Sr2Cu3Al6, (10-10) film, ~13 Å thick, indexed on the ordered crystal's axes, outermost Cu replaced by Ni / HSE06 / near-Fermi-level density of states (DOS, window half-width ≈ 0.2 eV): 0.342 states/eV per atom
TiV2C2 (space group Immm), (010) slab, 4.0 Å thick layer / LDA / near-Fermi-level density of states (DOS, window half-width ≈ 0.2 eV): 0.845 states/eV per atom
BaAg2GaGe, (100) film, about 9 Å thick (on the ordered crystal's own axes), with Au for the outermost Ag / r2SCAN (remark: doubtful) / near-Fermi-level density of states (DOS, window half-width ≈ 0.2 eV): 0.487 states/eV per atom
MoCuAl4 (space group P4/mmm), (101) surface, 16.9 Å film / vdW-DF3-opt1 / near-Fermi-level density of states (DOS, window half-width ≈ 0.2 eV): 0.590 states/eV per atom
Sc3Mo4 (space group I4/mmm) / PBEsol / near-Fermi-level density of states (DOS, window half-width ≈ 0.2 eV): 0.982 states/eV per atom
Cu2In2Sb (space group C2/m), (100) slab, 8.6 Å thick layer / TASK / near-Fermi-level density of states (DOS, window half-width ≈ 0.2 eV): 0.448 states/eV per atom
Hf2NbC3 (space group P-3m1), (10-10) slab, 11.1 Å thick layer / r2SCAN / near-Fermi-level density of states (DOS, window half-width ≈ 0.2 eV): 0.256 states/eV per atom
LaPdGe2Si (space group I4mm), (100) slab, 8.9 Å thick layer / HSE12s / near-Fermi-level density of states (DOS, window half-width ≈ 0.2 eV): 0.261 states/eV per atom
CoPt2Pd2 (space group I4/mmm), (110) surface, 5.7 Å film / HSE06 / near-Fermi-level density of states (DOS, window half-width ≈ 0.2 eV): 0.393 states/eV per atom / spin polarization ratio near the Fermi energy: -24.16 % / largest atomic spin magnetic moment: 2.544 μ_B
HfTiNi2 (space group P21/m), (010) slab, 7.9 Å thick layer / PBEsol / near-Fermi-level density of states (DOS, window half-width ≈ 0.2 eV): 0.988 states/eV per atom
NbMo (space group Fd-3m), (311) slab, 7.7 Å thick layer / r2SCAN / near-Fermi-level density of states (DOS, window half-width ≈ 0.2 eV): 0.961 states/eV per atom
SrCa2Au (space group P4mm) / r2SCAN / near-Fermi-level density of states (DOS, window half-width ≈ 0.2 eV): 0.847 states/eV per atom / average electron speed at the Fermi level: 3.794 10⁵ m/s